Calculated properties

Compound; Space group; Case; Method; Remark; Result
Y2Zr2O7; C2/m; -; r²SCAN; doubtful; hole effective mass m_h* harmonically averaged over directions 1.877 m₀
Mg6SSe5; C2/m; -; GAM; doubtful; hole effective mass m_h* harmonically averaged over directions 0.387 m₀
K2Pb2AsSb; P3m1; -; OFR2; -; hole effective mass m_h* harmonically averaged over directions 0.415 m₀
ScZrTaO6; P42nm; -; LDA; -; hole effective mass m_h* harmonically averaged over directions 2.038 m₀
SrHN; I4mm; -; r²SCAN; -; hole effective mass m_h* harmonically averaged over directions 0.889 m₀
Mg3ScAlSiO8; Cm; -; PBEsol; doubtful; hole effective mass m_h* harmonically averaged over directions 2.406 m₀
Rb2AgAuH6; I4/mmm; -; MS-PBEl; -; hole effective mass m_h* harmonically averaged over directions 0.479 m₀
ordered SrTe0.75Se1.25; P1; -; rev-vdW-DF2; doubtful: the gap is so narrow that the bands may be inverted; hole effective mass m_h* harmonically averaged over directions 1.028 m₀
KGeH3; P21/m; -; r2SCAN+D3(BJ); -; hole effective mass m_h* harmonically averaged over directions 1.123 m₀
Ba2CaB2Se5S; P1; -; r²SCAN; -; "hole effective mass m_h* harmonically averaged over directions 0.668 m₀; formation energy referenced to the C2/m phases of Ba2CaB2S6 and Ba2CaB2Se6 1.499 meV per atom"
K2MnH6; Fm-3m; -; mTASK; -; "hole effective mass m_h* harmonically averaged over directions 4.506 m₀; max. atomic spin moment m_s 3.499 μ_B"
Mg5STe3Se; Cm; -; r²SCAN; -; "hole effective mass m_h* harmonically averaged over directions 0.623 m₀; formation energy referenced to the Imm2 phases of Mg5SSe4 and Mg5STe4 7.057 meV per atom"
KSnH; Ama2; -; TASK; -; hole effective mass m_h* harmonically averaged over directions 0.866 m₀
SiSe2; P-4m2; two-dimensional (2D) nanosheet, layer number N = 1; LDA (VWN); -; hole effective mass m_h* harmonically averaged over directions 0.506 m₀
In3Ga2P3Sb2; Cm; -; r²SCAN; doubtful; hole effective mass m_h* harmonically averaged over directions 0.092 m₀
SnZnSSe; R3m; two-dimensional (2D) nanosheet, 2L; rSCAN; -; hole effective mass m_h* harmonically averaged over directions 1.993 m₀
SrPb2Se3; Immm; -; HSE06; -; hole effective mass m_h* harmonically averaged over directions 0.255 m₀
ordered Hg0.5Zn0.5Se; Pna21; -; r2SCAN+D4; -; hole effective mass m_h* harmonically averaged over directions 0.157 m₀
AlGa5Te6; Cm; -; r2SCAN+rVV10; -; hole effective mass m_h* harmonically averaged over directions 0.239 m₀
Mg2SnGe2O8; C2/m; -; AK13; -; hole effective mass m_h* harmonically averaged over directions 3.647 m₀
PbAt2; P63mc; two-dimensional (2D) nanosheet, 4L; rVV10; -; hole effective mass m_h* harmonically averaged over directions 2.446 m₀
Hf3SiO8; Immm; -; PBEsol; -; "hole effective mass m_h* harmonically averaged over directions 1.712 m₀; modulus of rigidity (Hill average) 108.0 GPa; E_VRH 280.7 GPa; Poisson's ratio (Hill) 0.299; v_L (polycrystal) 6.632 km/s; speed of sound (shear waves, polycrystal) 3.551 km/s"
AgZnPS3O; P1; -; r²SCAN; -; hole effective mass m_h* harmonically averaged over directions 1.200 m₀
BSi2P; I-42d; -; M06-SX; -; hole effective mass m_h* harmonically averaged over directions 0.273 m₀
YCuSTe; P21/c; -; r²SCAN; -; hole effective mass m_h* harmonically averaged over directions 0.456 m₀
Ba4Li3AgHf2S10; P1; -; r²SCAN; -; hole effective mass m_h* harmonically averaged over directions 0.831 m₀
Zn4SSeTe2; Amm2; -; PBEsol; -; hole effective mass m_h* harmonically averaged over directions 0.206 m₀
MgS; Cm; -; r2SCAN+rVV10; -; hole effective mass m_h* harmonically averaged over directions 0.772 m₀
CoIrSb2P2; Pc; -; PBEsol; -; "hole effective mass m_h* harmonically averaged over directions 0.396 m₀; formation energy referenced to the P21/c phases of IrSbP and CoSbP 21.22 meV per atom"
BeMg2Te2Se; Cm; -; HSE06; -; hole effective mass m_h* harmonically averaged over directions 0.474 m₀
NbOBr2; P-1; sheet, 2 layers; TM; doubtful; hole effective mass m_h* harmonically averaged over directions 6.151 m₀
Ag2TeS2Se; Cmc21; -; optB88-vdW; -; hole effective mass m_h* harmonically averaged over directions 1.098 m₀